crystal  symmetry  method  remark  ΔH$_{f}$ [eV atom⁻¹]
orthorhombic Ta$_{2}$AlW$_{6}$Ti$_{3}$  Imm2  MACE-MPA-0 (machine-learned potential)  -  -0.06
NbPt6Sn  P4/mmm  rMS-RPBEl  doubtful: it includes the strain energy of another functional's geometry  -0.53